First-principles data

crystal; system; theory; remark; ε(+4/+2) − E_VBM, a-Al₂O₃ [eV]
missing O atom with 2 H atoms added, near the boundary of amorphous Al₂O₃ on amorphous SiO₂; 2.1 Å deep in a-Al₂O₃, measured from interface 1; HSE06; "one site in one model; the passivant doesn't stay bonded at the defect; an unsure charge correction; this method missed its lab check"; 2.12